r2SCAN + one-dimensional multiphonon theory with HSE06 coupling predicts that vanadium on the Si site in disilicon dinitride oxide (space group Cmc2₁) (spin state with total moment 2 μB for defect charge -1 and 3 μB for defect charge -2) (remark: one charge would lose its carrier to a band; the carrier changes its orbital on the way; such values missed their lab check badly, and real capture can be far faster) has a direct multiphonon capture cross-section at 300 K (electron capture at charge -1) of 8.2e-24 cm².
LAK on r2SCAN geometries predicts that an O atom (bonded to 2 In, 1 Ga and 1 Zn at 1.89 to 2.25 Å) in non-crystalline In–Ga–Zn oxide with [In]:[Ga]:[Zn] = 2:1:3 (quenched sample no. 4, free of defects) (remark: such values missed their lab check; a learned potential made the glass) has a quadrupole coupling C_Q of ¹⁷O of -3.93 MHz.
r2SCAN+rVV10 gives polar orthorhombic (Pca21) HfO2 with Ba on 6.25% of the cation sites and compensating vacancies on 3.12% of the O sites ((111) film at +2% biaxial strain, one quasi-random Hf30Ba2O62 cell, uniform polarization reversal with oxygen crossing the cation planes, through Pbcm) (remark: not checked against measurements) a switching barrier of 148.0 meV per formula unit, an energy of the reversed state relative to the start, with the dopants left in place of 4.9 meV per formula unit, a spontaneous polarization (half the charge switched along c) of 70.5 μC/cm² and a spontaneous polarization (normal to the film) of 39.6 μC/cm².
r2SCAN on r2SCAN+rVV10 geometries predicts that a Hf atom (in C7H12HfNO; bonded to O, N and 5 C, and to 3 O of the surface) of the adsorbed product of the step O-Hf(C5H5)(NMe2)2* + H2O → O-Hf(C5H5)(NMe2)(OH)* + HNMe2 (earlier: HfCp(NMe2)3 binds at O-H and loses NMe2 as HNMe2) on hydroxylated monoclinic HfO2(001), with 7.6 bridging OH per nm² (coverage 0.95 per nm²) (remark: the product may have lower forms) has a Bader charge of Hf (ground state) of 2.47 e, a Bader charge of Hf (with the core hole, counting its charge) of 2.48 e and an adsorbate's gain of Bader electrons with the core hole (which overstates the charge transfer) of 0.40.
ωB97X-D3(BJ) gives gaseous Mg(NEtMe)2 (name: bis(ethylmethylamido)magnesium) a Hirshfeld charge on the Mg atom of 0.58 e and a Hirshfeld charge on each ethylmethylamido ligand of -0.29 e.
ωB97X-D3(BJ) predicts that the gas-phase protolysis Ir(EtCp)(CO)2 + HI → IrI(CO)2 + EtCpH (EtCpH: 1-ethylcyclopentadiene) has an activation entropy at 298 K and 1 bar (from separated reactants, singlet path) of -151.9 J/(mol K) and a zero-point contribution to the activation enthalpy (from separated reactants, singlet path) of -0.7 kJ/mol.
PBEsol on HSE06 geometries predicts that a complex of substitutional S and a Ge vacancy in alpha-germanium (at the measured lattice, charge +1, spin 1/2, about Cs symmetry, nucleus: Ge with 4 Ge at 2.44 to 2.48 Å, 2.48 Å from the atom with the most spin, mean of 2 alike) (remark: probably depends on the cell's size; sensitive to the k-mesh) has a net spin on the atom (in its Voronoi cell) of 0.038 electrons.
LAK on r2SCAN geometries gives an In atom (bonded to 5 O; to 6 O without the defect; 2.78 Å from the defect) at interstitial H (charge -1; as H on metal; nearest metals In at 1.9 Å, In at 2.0 Å, In at 2.8 Å, In at 3.0 Å and In at 3.3 Å) in In₂O₃ in the amorphous phase (remark: such values missed their lab check, which had only other elements; a learned potential made the glass; usually not the lowest form at this charge) a quadrupole coupling C_Q of ¹¹⁵In of 334 MHz.